DFT results

Q: What does SevenNet-l3i5 (machine-learned potential) give for orthorhombic Ni₂PI (Pmn2₁)?
A: The formation energy per atom is -0.23 eV atom⁻¹.

Task: estimate the WC result for HfTaNb2Si4 (Pmmm) (remark: doubtful: it includes the strain energy of another functional's geometry).
Answer: formation energy per atom -0.38 eV atom⁻¹

Task: estimate the DFT (LDA) result for tetragonal SnSiO₄ (P4̄2₁m) (remark: doubtful: it includes the strain energy of another functional's geometry).
Answer: formation energy per atom -2.41 eV atom⁻¹

Task: estimate the PBE+rVV10L result for Ga3B3N4Sb2 (P3m1) (remark: doubtful: it includes the strain energy of another functional's geometry).
Answer: formation energy per atom 0.39 eV atom⁻¹

Task: estimate the RPBE result for L12 Pt₃Zn (Pm3̄m).
Answer: formation energy per atom -0.32 eV atom⁻¹

Q: What does DFT (PBE) give for rhombohedral InGaPSb (R3m)?
A: The formation energy per atom is -0.08 eV atom⁻¹.

Q: What does DFT (PBEsol) give for orthorhombic Ru₄IrNi₃ (Fmm2)?
A: The formation energy per atom is 0.12 eV atom⁻¹.

Q: What does DFT (LDA) give for orthorhombic Ti₂Co₂GeSi (Pmn2₁) (remark: doubtful: it includes the strain energy of another functional's geometry)?
A: The formation energy per atom is -0.79 eV atom⁻¹.

Q: What does SCAN give for WC (P63mc) (remark: doubtful: it includes the strain energy of another functional's geometry)?
A: The formation energy per atom is 0.55 eV atom⁻¹.
Measurements on WC (P-6m2) find a formation enthalpy of -37.7 kJ/mol (298 K).

Task: estimate the DFT (PBE) result for rhombohedral SrAl₂SnO₆ (R32).
Answer: formation energy per atom -2.43 eV atom⁻¹

Task: estimate the DFT (r2SCAN) result for orthorhombic Na₂NiO₂ (Cmc2₁) (remark: doubtful: it includes the strain energy of another functional's geometry).
Answer: formation energy per atom -1.42 eV atom⁻¹

Task: estimate the LAK result for monoclinic In₂HfGeO₇ (Cm) (remark: doubtful: it includes the strain energy of another functional's geometry).
Answer: formation energy per atom -2.47 eV atom⁻¹

Task: estimate the r²SCAN+rVV10 result for trigonal W₄SSe₇ (P3m1) (remark: doubtful: it includes the strain energy of another functional's geometry).
Answer: formation energy per atom -0.64 eV atom⁻¹

Q: What does optB88-vdW give for Zr2Ta (P3m1)?
A: The formation energy per atom is 0.12 eV atom⁻¹.

Task: estimate the MACE-MPA-0 (machine-learned potential) result for cubic BaPbSO₆ (F4̄3m).
Answer: formation energy per atom -1.25 eV atom⁻¹

Q: What does DFT (PBEsol) give for VMo3P4 (Pmm2) (remark: doubtful: it includes the strain energy of another functional's geometry)?
A: The formation energy per atom is -0.80 eV atom⁻¹.

Task: estimate the DFT (r2SCAN) result for rhombohedral AlGa₃O₆ (R3).
Answer: formation energy per atom -2.37 eV atom⁻¹

Task: estimate the PET-MAD-S 1.6 (machine-learned potential) result for tetragonal SrMg₂Pb (P4/mmm) (remark: doubtful: it relaxed to a cell whose proportions differ from the given one's by over 8%).
Answer: formation energy per atom -0.10 eV atom⁻¹

Q: What does r²SCAN+D3(BJ) give for orthorhombic InB₅P₆ (Amm2) (remark: doubtful: it includes the strain energy of another functional's geometry)?
A: The formation energy per atom is 0.21 eV atom⁻¹.

Task: estimate the r²SCAN+rVV10 result for orthorhombic Zr₂TiVSi₄ (Pmm2) (remark: doubtful: it includes the strain energy of another functional's geometry).
Answer: formation energy per atom -0.54 eV atom⁻¹

Q: What does DFT (r2SCAN) give for hexagonal SnMoSe₄ (P6̄m2) (remark: doubtful: it includes the strain energy of another functional's geometry)?
A: The formation energy per atom is -0.32 eV atom⁻¹.

Task: estimate the PBE+U result for hexagonal Rb₃CoNi₂F₉ (P6₃/mmc).
Answer: formation energy per atom -2.65 eV atom⁻¹

Task: estimate the DFT (PBE) result for DyCrSe3 (Pnma).
Answer: formation energy per atom -1.44 eV atom⁻¹

Q: What does DFT (PBEsol) give for orthorhombic AgCuIn (Imma)?
A: The formation energy per atom is 0.03 eV atom⁻¹.